Compound, Space group, Case, Method, Remark, Result
C4Br4S3, "P-1, No. 2", (010) plane strained biaxially by -0.75%, r²SCAN+D3(BJ)-ATM, doubtful, hole conductivity effective mass (directional harmonic mean) 3.003 m0
ordered W0.5Mo0.5S0.5Se1.5, "P2_1/m, No. 11", -, r²SCAN+D3(BJ), -, hole conductivity effective mass (directional harmonic mean) 0.854 m0
beryllium telluride, "F-43m, No. 216", under uniaxial strain of +1.2% in the [110] direction, PBEsol, -, "hole conductivity effective mass (directional harmonic mean) 0.281 m0; total energy per atom referenced to zero strain 0.914 meV per atom; uniaxial stress (+ tensile, − compressive) 1.222 GPa"
RbCdBiBr6, P312, -, PBEsol, doubtful: two programs disagree under PBEsol, hole conductivity effective mass (directional harmonic mean) 5.856 m0
Al5GaSb5As, "P1, No. 1", -, r2SCAN, -, hole conductivity effective mass (directional harmonic mean) 0.209 m0
hafnium molybdenum sulfide HfMo2S8, "P-3m1, No. 164", -, SCAN, doubtful, hole conductivity effective mass (directional harmonic mean) 0.821 m0
delafossite copper gallium oxide, "R-3m, No. 166", -, PBEsol, doubtful, hole conductivity effective mass (directional harmonic mean) 1.569 m0
K3SiBr7, "P4/mbm, No. 127", -, PBEsol, doubtful, hole conductivity effective mass (directional harmonic mean) 1.129 m0
Cs2PbCl5Br, "I4mm, No. 107", -, r²SCAN+D3(BJ), doubtful, hole conductivity effective mass (directional harmonic mean) 1.456 m0
PbCdSe2, Pmc21, -, LDA, -, hole conductivity effective mass (directional harmonic mean) 0.583 m0
PbHgZn2Se4, P3m1, -, TASK, -, hole conductivity effective mass (directional harmonic mean) 0.717 m0
ordered PbHf0.25Zr0.75S3, "Pm, No. 6", -, v2-sregTM, -, hole conductivity effective mass (directional harmonic mean) 0.809 m0
ScSb3Se4Te2, "Cm, No. 8", -, LDA, -, hole conductivity effective mass (directional harmonic mean) 0.619 m0
C3H5N9, "P-1, No. 2", -, r²SCAN+D3(BJ), doubtful, hole conductivity effective mass (directional harmonic mean) 5.403 m0
ordered Sn2.5Si0.5N4, "R-3m, No. 166", -, AM05, -, hole conductivity effective mass (directional harmonic mean) 0.783 m0
Be8CoIrAl2 intermetallic, "P-4m2, No. 115", at 3 GPa, PBEsol, -, hole conductivity effective mass (directional harmonic mean) 0.322 m0; median of the energy distribution of optical transitions 2.873 eV
strontium metaborate, "Cccm, No. 66", -, r²SCAN-L, -, hole conductivity effective mass (directional harmonic mean) 2.306 m0; median of the energy distribution of optical transitions 13.62 eV
InGaS3, P61, -, PBEsol, -, hole conductivity effective mass (directional harmonic mean) 1.854 m0
ordered In0.2Al0.8As0.8Sb0.2, "I-4m2, No. 119", (001) plane strained biaxially by +0.8%, r2SCAN, -, hole conductivity effective mass (directional harmonic mean) 0.221 m0; total energy per atom referenced to zero strain 1.009 meV per atom; mean in-plane stress σ_∥ (positive = tensile) 0.807 GPa
Nb3TeBr7, P3m1, on the lattice of Nb3TeI7, rev-vdW-DF2, doubtful, hole conductivity effective mass (directional harmonic mean) 3.475 m0
AgAuZnSiS4, "I-4, No. 82", "(001) in-plane biaxial strain of +2%, no out-of-plane cell relaxation", HSE06, doubtful, hole conductivity effective mass (directional harmonic mean) 1.040 m0
Fr2KScCl6, Fm-3m, -, PBEsol, doubtful, hole conductivity effective mass (directional harmonic mean) 2.329 m0
ZrSiC2, "P6_3mc, No. 186", -, PBEsol, -, hole conductivity effective mass (directional harmonic mean) 0.202 m0
As4SeO7, "P-1, No. 2", -, r²SCAN+D3(BJ), -, hole conductivity effective mass (directional harmonic mean) 1.716 m0